La8Al2Ge (C2/m, No. 12); r2SCAN meta-GGA; volume-normalised absorption cross-section of a small spherical particle in water over 400–700 nm 15 μm²/μm³; volume-normalised absorption cross-section of a small spherical particle in water over 700–1350 nm 4.2 μm²/μm³
LaRh3Si7 (R-3c); r2SCAN meta-GGA; volume-normalised absorption cross-section of a small spherical particle in water over 400–700 nm 7.6 μm²/μm³; volume-normalised absorption cross-section of a small spherical particle in water over 700–1350 nm 2.9 μm²/μm³
SrAg4Si2 (Cmmm, No. 65); r2SCAN meta-GGA; volume-normalised absorption cross-section of a small spherical particle in water over 400–700 nm 24 μm²/μm³; volume-normalised absorption cross-section of a small spherical particle in water over 700–1350 nm 8.3 μm²/μm³
Pd3Ag4Bi (I4/mmm, No. 139); r2SCAN meta-GGA; volume-normalised absorption cross-section of a small spherical particle in water over 400–700 nm 20 μm²/μm³; volume-normalised absorption cross-section of a small spherical particle in water over 700–1350 nm 4.4 μm²/μm³
Ti3NiRu2 (P4/mmm, No. 123); r2SCAN meta-GGA; volume-normalised absorption cross-section of a small spherical particle in water over 400–700 nm 7.5 μm²/μm³; volume-normalised absorption cross-section of a small spherical particle in water over 700–1350 nm 3.9 μm²/μm³
Sr2CaPd6PtB2 (R-3m, No. 166); r2SCAN meta-GGA; volume-normalised absorption cross-section of a small spherical particle in water over 400–700 nm 21 μm²/μm³; volume-normalised absorption cross-section of a small spherical particle in water over 700–1350 nm 5.9 μm²/μm³
Nb2MoSn (P42/mmc); r2SCAN meta-GGA; volume-normalised absorption cross-section of a small spherical particle in water over 400–700 nm 9.5 μm²/μm³; volume-normalised absorption cross-section of a small spherical particle in water over 700–1350 nm 3.6 μm²/μm³
Mg2Pd4Cu2B (I4/mmm); r2SCAN meta-GGA; volume-normalised absorption cross-section of a small spherical particle in water over 400–700 nm 22 μm²/μm³; volume-normalised absorption cross-section of a small spherical particle in water over 700–1350 nm 5.5 μm²/μm³
SrPdAuAl2 (P4/nmm, No. 129); r2SCAN meta-GGA; volume-normalised absorption cross-section of a small spherical particle in water over 400–700 nm 26 μm²/μm³; volume-normalised absorption cross-section of a small spherical particle in water over 700–1350 nm 5.1 μm²/μm³
SrAgIn3 (Cmcm, No. 63); r2SCAN meta-GGA; volume-normalised absorption cross-section of a small spherical particle in water over 400–700 nm 15 μm²/μm³; volume-normalised absorption cross-section of a small spherical particle in water over 700–1350 nm 6.1 μm²/μm³
SrAl2Sn2 (I4/mmm, No. 139); r2SCAN meta-GGA; volume-normalised absorption cross-section of a small spherical particle in water over 400–700 nm 7.6 μm²/μm³; volume-normalised absorption cross-section of a small spherical particle in water over 700–1350 nm 3.9 μm²/μm³
VNi2Rh (Pmmn); r2SCAN meta-GGA; volume-normalised absorption cross-section of a small spherical particle in water over 400–700 nm 6.3 μm²/μm³; volume-normalised absorption cross-section of a small spherical particle in water over 700–1350 nm 2.1 μm²/μm³